Q: What does r²SCAN+rVV10 give for the reaction O-H* + GaMe3 → O-GaMe2* + CH4 (GaMe3 = trimethylgallium) at a full inhibitor layer of aniline (bound by aniline + OH* → C6H6N* + H2O; 4.5 per nm²), less one molecule per cell, on amorphous Al2O3 with 7.2×10¹⁴ OH/cm² (1.11 nm² of surface per supercell) (remark: not checked against measurements; a higher saddle may lie on the way; one patch of a glass that a learned potential made; the slab has a lower form)?
A: The ΔE‡ relative to the separated reactants is 0.33 eV, the reaction barrier from the adsorbed state is 1.27 eV and the ΔE‡ shift of the TS level by the inhibitor (inhibited − uninhibited, best site on each) is 1.23 eV.

Task: estimate the ωB97M-V/C-PCM//B3LYP-D4 result for the aqueous cleavage of the Mo-O bond of MoO2(OH)-OMoO2OH (a cluster model of MoO3) by Cl⁻ (3 further explicit waters, etchant at 1 mol/L, a path on which the metal first binds the new group) (remark: this method missed its lab check; includes the metal's uptake of water; the metal may hold too few waters; forms with a further bridge, which can be much lower, were left out).
Answer: ΔGRC relative to isolated reactants (T = 25 °C) -13.8 kJ/mol, activation free energy from the separated reactants to the first transition state (Mo–Cl bond formation) at 25 °C 18.9 kJ/mol, ΔG of the intermediate vs. separated reactants (bond intact, new ligand other than H2O on the metal, 25 °C) -6.3 kJ/mol and free energy of the product complex with respect to the isolated reactants at 25 °C -2.0 kJ/mol

Task: estimate the rev-vdW-DF2//r²SCAN+rVV10 result for the reaction SiH2Cl2(g) → SiHCl2* + H* (dissociative adsorption) at the two atoms of one dimer (bare Si and bare Si) on clean Si(001)-2×1, calculated in a cell of four dimers (1.18 nm² cell) (remark: r2SCAN+rVV10 missed its lab check on barriers; a barrierless path may exist).
Answer: energy barrier measured from the adsorbed state 0.37 eV, ΔETS with reactants at infinite separation as reference -0.07 eV, backward reaction barrier 2.21 eV and overall activation energy, largest rise from any state to a later one 0.37 eV

Task: estimate the HSE06 hybrid DFT result for W on Ga's site in alpha-Ga2O3 [R-3c].
Answer: nearest-neighbour distance dNN of W (neighbour: O), charge 0 2.07 Å and W dopant offset from the lattice site at q = 0 0.06 Å

Task: estimate the r²SCAN-D4//PBE0-D3(BJ) result for the gas-phase reaction Ti(N(CH3)2)2Cl2 → Ti(CH3NCH2)(N(CH3)2)Cl2 + H (remark: not checked against measurements).
Answer: reaction enthalpy at 298 K 336.9 kJ/mol

Q: What does r2SCAN meta-GGA give for an O atom (bonded to 3 In; 2.83 Å from the defect) at an O vacancy (charge +2; the missing O was bonded to 3 In; nearest metals In at 2.3 Å, In at 2.3 Å, In at 2.5 Å, In at 3.1 Å and In at 3.2 Å) in amorphous multicomponent oxide with In, Ga and Zn cations in a mole ratio of 10:1:1 (remark: not checked against measurements; a learned potential made the glass; without the cell's charged background, about 0.2 eV higher per unit of positive charge; with the core hole its sign may differ)?
A: The initial-state O 1s core-level shift (CLS) from the mean O binding energy in the defect-free film is 0.53 eV and the O 1s binding energy shift without final-state effects, relative to the same atom in the absence of the defect is 0.01 eV.

Q: What does RPBE//rev-vdW-DF2 give for formation of cyclo[C(CHCH2)CHCHCHCH]* and H* from cyclo[C(CHCH3)CHCHCHCH]* on the Ir(111) facet (remark: not checked against measurements)?
A: The ΔrE for separately adsorbed species is 0.09 eV.

Q: What does optB88-vdW//rev-vdW-DF2 give for the reaction hfac* → CHC(CF3)O* + CF3CO* on Rh(211) (hfac: hexafluoroacetylacetonate) (remark: the same calculation in rev-vdW-DF2 missed its lab check)?
A: The intrinsic activation energy of the surface step, from the adsorbed reactant is 0.82 eV.

Task: estimate the HSE06 on r²SCAN geometries result for an O atom (bonded to 1 Ga and 2 Zn; 3.33 Å from the defect) at an O vacancy holding two H (charge 0; as two H on metals; the missing O was bonded to 3 In; nearest metals In at 1.9 Å, In at 2.2 Å, In at 2.3 Å, Zn at 2.9 Å and Zn at 3.2 Å) in amorphous multicomponent oxide with In, Ga and Zn cations in a mole ratio of 4:2:3 (remark: such values missed their lab check; a learned potential made the glass; the sign means little, as η is near 1).
Answer: ¹⁷O quadrupolar coupling constant C_Q 4.20 MHz

Q: What does r²SCAN+rVV10 give for TiO2:Ce (rutile, 4 Ce_Ti in 8 f.u.) (one quasirandom arrangement, vanishing stress tensor, sp. gr. P1) (remark: not checked against measurements; the rutile cell is partly reconstructed)?
A: The effective coordination number of Ce is 6.2, the maximum Ce displacement from the ideal position is 0.62 Å and the maximum O displacement from the ideal position is 0.92 Å.

Q: What does PBEsol ΔSCF on r²SCAN+rVV10 geometries give for a C atom (bonded to 3 H and Si; one of 3 alike) of intact adsorbed SiMe3(OEt) on clean (100) surface of TiN (surface concentration Γ = 0.86 nm⁻²) (remark: not checked against measurements; the hole is probably overscreened in this small cell)?
A: The core-level C 1s binding-energy shift (relative to C bonded to 3 H and Si in gaseous SiMe3(OEt), after adding the adsorbate-free surface's work function) is -1.35 eV.

Q: What does r²SCAN+rVV10 give for Pca2₁ HfO2 with 3.12% Ca on cation sites, compensated by vacancies on 1.56% of O sites (in-plane lattice fixed to the polar phase's (111) plane at +1% biaxial strain, most stable orientation of this phase, one Hf31CaO63 special quasirandom structure) (remark: not checked against measurements)?
A: The smallest of the three pseudocubic lattice parameters is 5.044 Å, the middle pseudocubic lattice parameter is 5.079 Å and the pseudocubic long-axis length is 5.258 Å.